First-principles data

When the (10-11) face of Co6Nb2Ta5 (space group R-3m) (4.2 Å thick film) is calculated with DFT-r2SCAN, the net spin moment is 0.47 Bohr magnetons per atom. We ran DFT-r2SCAN on the (100) face of USbSe (space group P4/nmm) (8.2 Å thick film) and found that its net spin moment is 0.97 Bohr magnetons per atom. When the (110) surface of DyAl (space group Pm-3m) (5.0 Å film) is calculated with DFT-PBEsol, the net spin moment is 2.46 Bohr magnetons per atom. When a (001)-oriented film of MnZrGe (~14 Å thick, indexed on the ordered crystal's axes, outermost Zr replaced by Hf) is calculated with DFT-HSE06, the net spin moment is 0.91 Bohr magnetons per atom. When ordered MnP0.5As0.5 (space group Pmn21) is calculated with DFT-HSE06, the net spin moment is 1.31 Bohr magnetons per atom. We ran DFT-r2SCAN on the (11-20) face of Ni4PdCo2 (space group R-3m) (5.0 Å thick film) and found that its net spin moment is 1.07 Bohr magnetons per atom. We ran DFT-r2SCAN on a (0001)-oriented film of Nb2Ta2Hf (~10 Å thick, indexed on the ordered crystal's axes, outermost Ta replaced by V) and found that its net spin moment is 0.36 Bohr magnetons per atom. We ran DFT-r2SCAN on the (11-20) face of GaFeCsF6 (space group P312) (5.4 Å thick film) and found that its net spin moment is 0.44 Bohr magnetons per atom. When Co4Ir (space group I4/m) is calculated with PBEsol+SOC, the net spin moment is 1.33 Bohr magnetons per atom. We ran DFT-HSE06 on Cu3CoSe4 (space group P-43m) and found that its net spin moment is 0.16 Bohr magnetons per atom. We ran DFT (LDA) on the (010) face of GaCrAg2F8 (space group Cmmm) (3.8 Å thick film) and found that its net spin moment is 0.25 Bohr magnetons per atom. We ran DFT-PBEsol on a (100) film of Fe7Ni3 (about 13 Å thick ({110} on the underlying cubic axes)) and found that its net spin moment is 1.93 Bohr magnetons per atom.